Simulation summary

Formula & Case & Method & Remark & σ$_{surf}$ along the 4.40 Å cell vector (tension-positive convention) [N/m] & Tension-positive surface stress at right angles to the cell's 4.40 Å side [N/m] & Shear surface stress abs(f$_{12}$) (axis 1 along the 4.40 Å lattice vector) [N/m] \\
\hline
a free-standing (001) film of 10 cation layers cut from rutile (P42/mnm) GeO2 & bare & r2SCAN+rVV10 & not checked against measurements & 4.72 & 4.72 & 0.00 \\